At the PBEsol level, a (100)-oriented surface of CoPd5 in Cmmm (3.8 Å film) shows a γ_surf of 1.94 J/m2.

According to PBEsol+SOC, ZrMoO4 in I41/amd has a magnetization M of 0.33 Bohr magnetons per atom.

According to SG4, Mg_Zn (q = 0) in Mg2Cu3Zn in P63/mmc (36-atom cell, from the pure elements) (remark: doubtful: it includes the strain energy of another functional's geometry) has an E_f of 0.59 eV.

According to TM, Ti2MoCoIr2Si3 in Amm2 (remark: doubtful: it includes the strain energy of another functional's geometry) has a formation energy from the elements of -0.85 eV per atom.